Computed values

Within DFT (r2SCAN), Ba2CaRuSe6 in I4/m (-2.4% biaxial strain in the (001) plane) is found to have a perpendicular strain ε_⊥ along the (001) normal of 1.195 %.
LaAu6Si2 in P4/mmm (biaxial ε_∥ = -0.8%, (001) plane) was studied in DFT (r2SCAN), where its perpendicular strain ε_⊥ along the (001) normal equals 1.316 %.
Within DFT (r2SCAN), Ba2In5Al3 in P-4m2 (biaxial ε_∥ = +1.5%, (001) plane) is found to have a perpendicular strain ε_⊥ along the (001) normal of -1.050 %.
Within DFT (r2SCAN), SrMnSb2 in P4/nmm (-0.75% biaxial strain in the (001) plane) is found to have a perpendicular strain ε_⊥ along the (001) normal of 0.475 %.
Within DFT (r2SCAN), Hf4CoNi3Ge4 in I-42m (-1% biaxial strain in the (001) plane) is found to have a perpendicular strain ε_⊥ along the (001) normal of 0.750 %.
HfRh4In2Si in P4/mmm (biaxial ε_∥ = +1%, (001) plane) was studied in DFT (r2SCAN), where its perpendicular strain ε_⊥ along the (001) normal equals -1.315 %.
Within DFT (r2SCAN), Ga4AlAs5 in I-4 (biaxial ε_∥ = +1.5%, (001) plane) is found to have a perpendicular strain ε_⊥ along the (001) normal of -1.327 %.
Within DFT (r2SCAN), Sr3Cu2Fe2O5S2 in I4/mmm (biaxial ε_∥ = -2%, (001) plane) is found to have a perpendicular strain ε_⊥ along the (001) normal of 1.802 %.
Within DFT (r2SCAN), Mg5NiIn in P4/mmm (biaxial ε_∥ = +0.75%, (001) plane) is found to have a perpendicular strain ε_⊥ along the (001) normal of -0.800 %.
TaNbW6 in P4/mmm (biaxial ε_∥ = +3%, (001) plane) was studied in DFT (r2SCAN), where its perpendicular strain ε_⊥ along the (001) normal equals -2.065 %.
MgCd2Zn2O5 in I-4m2 (+0.8% biaxial strain in the (001) plane) was studied in DFT (r2SCAN), where its perpendicular strain ε_⊥ along the (001) normal equals -1.289 %.
Mn4CoPtNi4 in P4/m (biaxial ε_∥ = +2%, (001) plane) was studied in DFT-PBEsol (remark: not the ground state), where its perpendicular strain ε_⊥ along the (001) normal equals -2.067 %.